DFT results

Q: What does PBE+D3(BJ) give for Sb2Se3 in C2/m?
A: The average first-shell bond length around the Se site is 2.858 angstrom.

Task: estimate the DFT-PBE result for Sc4O3Se3 in P2/m.
Answer: average first-shell bond length around the Se site 2.946 angstrom

Task: estimate the rev-vdW-DF2 result for Sn2CdMgSe4 in #10.
Answer: average first-shell bond length around the Se site 2.861 angstrom

Task: estimate the DFT-PBE result for TaVSe5 in Pm.
Answer: average first-shell bond length around the Se site 2.629 angstrom